Simulation summary

AlNbO₆Pb₂ (P4/mmm, no. 123), (001) plane strained biaxially by +2%
functional: DFT-LDA
remark: doubtful
direction-averaged optical dielectric constant: 7.219

elpasolite CLLC
functional: DFT-LDA
direction-averaged optical dielectric constant: 3.058
zero-frequency electronic refractive index (directional average): 1.749
optical anisotropy Δn (n_e − n_o): 0.000